We ran PBEsol+DMFT on ZnNiIrBa (R3m) and found that its largest local d moment surviving at long times in the paramagnet is 0.111 μ_B, its maximum short-time (τ = 0) d-shell moment is 0.984 μ_B and its mass enhancement factor is 1.258.
When Pt6VTa (Cmmm) (ε_biax = +2.4% in the (001) plane) is calculated with HSE12s, the atomic volume is 15.7 Å³/atom.
We ran DFT (r2SCAN) on BiNbO4 (I41/a) and found that its effective mass of electrons is 1.01 mₑ.
We ran DFT (r2SCAN) on SrCuNiZn2 (Cmcm) and found that its electronic density of states near the Fermi level (within about 0.2 eV) is 0.499 states/eV per atom.
We ran DFT (PBEsol) on ZnAuTi4C2 (P-6m2) and found that its bulk resistivity at room temperature is 45.0 μΩ·cm.
We ran PET-OMAD-S (machine-learned potential) on NiCo3Si8 (Pm-3m) (ε_biax = +4.5% in the (110) plane) and found that its E(ε) − E(0) is 40.88 meV per atom and its average in-plane stress (σxx + σyy)/2 (tensile > 0) is 9.991 GPa.
When PdRb2Se2 (Immm) (lattice fixed to that of Cs2PdSe2) is calculated with GW (G₀W₀@r2SCAN), the theoretical Eg is 2.10 eV.
When Ga5N2P3 (R3m) is calculated with PET-MAD-S 1.6 (machine-learned potential), the atomic volume is 16.5 Å³/atom.
When HfScN2 (P63/mmc) is calculated with DFT (PBEsol), the bulk elastic modulus is 236 GPa.
We ran MACE-MPA-0 (machine-learned potential) on L12 CrPt3 (Pm-3m) (remark: without LO-TO splitting) and found that its highest phonon wavenumber at q = 0 (without LO–TO splitting) is 184 cm⁻¹.
We ran MACE-MPA-0 (machine-learned potential) on Zr4As3PTe2Se2 (P1) and found that its G_VRH is 45.14 GPa, its VRH Young's modulus is 112.0 GPa, its Γ-point frequency of the computational cell's topmost phonon branch is 233.5 cm⁻¹, its mixing energy relative to Zr2As2TeSe and Zr2P2TeSe in the Imm2 structure is 4.579 meV per atom, its isotropic Poisson ratio (VRH) is 0.240 and its longitudinal sound velocity vl (polycrystalline) is 4.487 km/s.
When Co2P2SeS (P21) is calculated with DFT (r2SCAN), the relative permittivity εr (electronic contribution, averaged over directions) is 18.13 and the direction-averaged n(0) is 4.258.
When FrAu2CuSe2 (C2/m) (+2% uniaxial strain along [010]) is calculated with DFT (r2SCAN), the lowest q = 0 optical phonon frequency ν_opt (minus sign if imaginary) is 34.44 cm⁻¹, the relative permittivity εr (electronic contribution, averaged over directions) is 5.295 and the direction-averaged n(0) is 2.301.
We ran DFT (PBEsol) on Au3RbS2 (P-3m1) and found that its static dielectric constant is 10.4.
When Nb10GaGe (C2/m) is calculated with hybrid DFT (HSE06), the formation energy per atom is -0.21 eV per atom.
When ZnAgZr (P-6m2) is calculated with LDA+SOC (remark: doubtful), the electronic density of states near the Fermi level (within about 0.2 eV) is 0.614 states/eV per atom.